First-principles data

When orthorhombic Ba2Rh2Zn in Immm is calculated with r²SCAN, the lattice parameter a is 4.229 Å, the unit cell dimension b is 6.074 Å, the lattice constant c is 9.594 Å, the crystallographic density Dx is 7.357 g/cc and the avg. NN distance rNN is 2.824 Å.